* BeAlB [No. 216], temperature: 300, grain: 20: Boltzmann equation in r2SCAN (remark: without scattering by electrons) mean lattice thermal conductivity at 300 K by the Boltzmann equation in r2SCAN 29.19 W/(m K), lattice thermal conductivity in its worst direction at 300 K by the Boltzmann equation in r2SCAN 29.19 W/(m K), ratio of the best direction's lattice thermal conductivity to the worst's at 300 K by the Boltzmann equation in r2SCAN 1.00, mean lattice thermal conductivity in r2SCAN at 300 K in grains of 20 nm 9.4 W/(m K)
* GeS2F12 [No. 58]: r2SCAN+rVV10 formation energy -2.1 eV/atom
* tetragonal TlInSe2 [No. 140]: r2SCAN+rVV10 magnetic moment 0.0 μB/atom
* InBO2 [No. 1]: r2SCAN meta-GGA volume 16 Å³/atom
* Ti3B3N [Cmcm], spin-orbit: if heavy: r2SCAN meta-GGA phonon-limited resistivity at 300 K along the best direction in r2SCAN, with any correction for spin-orbit coupling 30.77 μΩ cm, ratio of the highest to the lowest resistivity by direction in r2SCAN, with any correction for spin-orbit coupling 1.51, phonon-limited resistivity at 77 K by Ziman's formula in r2SCAN, with any correction for spin-orbit coupling 2.47 μΩ cm, rise of the phonon-limited resistivity with temperature at 300 K in r2SCAN, with any correction for spin-orbit coupling 0.456 % per K, Drude lifetime of the electrons at 300 K 15.0 fs, plasma energy in r2SCAN 3.00 eV
* SiOS(001) surface [No. 19]: r2SCAN+D4 surface energy 1.1 J/m2
* kyanite (Al2SiO5) [No. 2], temperature: 300: HSE06 hybrid DFT lattice thermal conductivity in its best direction at 300 K by the Boltzmann equation in HSE06 25.29 W/(m K), mean lattice thermal conductivity with one isotope of each element at 300 K by the Boltzmann equation in HSE06 22.09 W/(m K), share of the heat-carrying phonons' scattering that is by four-phonon collisions at 300 K by the Boltzmann equation in HSE06 2.2 %, free path beyond which half of the heat is carried at 300 K by the Boltzmann equation in HSE06 82.0 nm, lattice thermal conductivity along a at 300 K by the Boltzmann equation in HSE06 20.42 W/(m K), lattice thermal conductivity along b at 300 K by the Boltzmann equation in HSE06 22.86 W/(m K) [observed: thermal conductivity = 14.2 W/(m K) (kyanite, polycrystal, 298 K)]
* Fe4CoNi2 [No. 166]: r2SCAN meta-GGA formation energy -0.1 eV/atom
* Ca2AuP [No. 11]: HSE06 hybrid DFT formation energy -1.0 eV/atom
* MgRh2Sn4 [R-3m]: DFT (PBEsol) density 7.74 g/cm³, energy above competing phases 54 meV/atom, states at Fermi level 0.43 per eV per atom
* LiMg6Ga2AlTe9 [No. 21]: r2SCAN+rVV10 shear modulus 11 GPa, Young's modulus 30 GPa
* ZrBe2C2 [No. 164]: r2SCAN meta-GGA volume 9 Å³/atom